First-principles data

Calculations on Th3Os3Ir4B2 (R3m) with DFT (r2SCAN) yield a modulus of elasticity in shear of 65 GPa and an elastic modulus of 178 GPa.